DFT results

amorphous InGaZnO4 with a low mass density of 5.24 g cm⁻³, In atom (bonded to 5 O; 3.75 Å from the defect) at an O vacancy (charge 0; the missing O was bonded to 2 Ga and 1 Zn; nearest metals Zn at 1.4 Å, Ga at 1.7 Å, Ga at 2.8 Å, Ga at 3.6 Å and In at 3.7 Å)
functional: DFT (r2SCAN)
remark: not checked against measurements; a learned potential made the glass; with the core hole its sign may differ
In 1s binding energy shift in the initial-state approximation, relative to the In mean in the pristine film: -0.10 eV
initial-state ΔBE(In 1s) vs. the same atom without the defect: 0.01 eV